Computed values

- Ti2ZnN [P63/mmc, No. 194]: HSE06 bulk modulus 155 GPa
- Ba2Ag4InGe3 [P-4m2], on the lattice of Ba2Ag4InSn3: MS-B86bl calculated band gap 0.00 eV
- HfVSn2S8 [P3m1, No. 156], non-spin-polarized: OFR2 (remark: doubtful: it includes the strain energy of another functional's geometry) energy relative to the ferromagnetic start 252.6 meV per V atom
- Au3CuIn2 [P3m1, No. 156]: PET-OMat-S (machine-learned potential) shear modulus (Hill average) 9.96 GPa, Young's modulus (Hill average) 28.51 GPa, elastic constant C11 72.65 GPa, elastic constant C12 69.23 GPa, elastic constant C13 92.27 GPa, elastic constant C33 136.9 GPa
- CdGa4Sb4Se [R3m, No. 160]: r2SCAN volume 28.9 Å³/atom
- B6NP4As [P3m1, No. 156], at 5 GPa: TASK calculated smallest direct gap 0.603 eV
- ordered Mg0.5Cd0.5Se0.5Te0.5 [R3m, No. 160], (10-10) biaxial strain, ε_∥ = +2%, ε_⊥ = 0: DD-RSH-CAM calculated band gap 1.88 eV
- SnH2F2 [C2/c, No. 15], at 1 GPa: r2SCAN+D3(BJ) lattice constant c 6.848 Å
- COS [R3m, No. 160], at 3 GPa: r2SCAN+D3(BJ) mean electron effective mass 1.41 m_e
- IrPd2 [I4/mmm, No. 139], at 8 GPa: HSE06 calculated band gap 0.00 eV
- Mg2AgO6I [R3, No. 146], R3-ordered, unlike-pair fraction 25%: HSE06 calculated band gap 2.20 eV
- NaLuSe2 [R-3m, No. 166], same cell size and shape as NaGdSe2: HSEsol calculated band gap 2.90 eV